{"formula": "TlPbF3", "sg": "P4/nmm", "xc": "r²SCAN+rVV10", "calculated smallest direct gap [eV]": 3.53}
{"formula": "rhombohedral Li2MgPd3In2", "sg": "R3m, #160", "xc": "r²SCAN+rVV10", "mass density [g/cm³]": 7.52, "signed distance to the hull of all other phases (positive above) [meV per atom]": 52, "cohesive energy (E_coh) [eV per atom]": 3.51, "N(E_F) [per eV per atom]": 0.30}
{"formula": "tetragonal CaBe2Ge2", "sg": "P4/nmm, #129", "xc": "r2SCAN meta-GGA", "mass density [g/cm³]": 4.26, "signed distance to the hull of all other phases (positive above) [meV per atom]": 28, "cohesive energy (E_coh) [eV per atom]": 3.80, "N(E_F) [per eV per atom]": 0.14, "experiment": "density = 4.21 g/cm³ (CaBe2Ge2 type, X-ray diffraction)"}
{"formula": "NaB2AsO6", "sg": "C2/c", "xc": "r2SCAN meta-GGA", "calculated energy band gap [eV]": 2.6}
{"formula": "cubic KBaSb", "sg": "F-43m, #216", "xc": "r²SCAN+rVV10", "mass density [g/cm³]": 3.60, "signed distance to the hull of all other phases (positive above) [meV per atom]": 67, "cohesive energy (E_coh) [eV per atom]": 2.94}
{"formula": "rhombohedral K3BP2", "sg": "R-3m, #166", "xc": "r²SCAN+rVV10", "formation energy per atom [eV per atom]": -0.5}
{"formula": "MnTcCl6", "sg": "P312", "xc": "r²SCAN+U", "formation energy per atom [eV per atom]": -1.2}
{"formula": "cubic Ti2WAl", "sg": "Fm-3m, #225", "case": "compare: structure", "xc": "PBEsol against the same structure", "relative energy ΔE_PBEsol referenced to the lower-energy structure reported for the trial [meV per atom]": 36}
{"formula": "hexagonal LiEuAs", "sg": "P6_3/mmc, #194", "xc": "DFT (PBE)", "mass density [g/cm³]": 5.86, "signed distance to the hull of all other phases (positive above) [meV per atom]": 6, "cohesive energy (E_coh) [eV per atom]": 3.22, "N(E_F) [per eV per atom]": 0.31}
{"formula": "Lu3Ru9Ge2B4", "sg": "P6/mmm", "xc": "r2SCAN meta-GGA", "volume per atom [Å³ per atom]": 14}
{"formula": "tetragonal Cs4AgF5", "sg": "I4, #79", "xc": "r2SCAN meta-GGA", "formation energy per atom [eV per atom]": -2.5}
{"formula": "tetragonal LuPb3", "sg": "I4/mmm, #139", "xc": "r2SCAN meta-GGA", "formation energy per atom [eV per atom]": -0.2}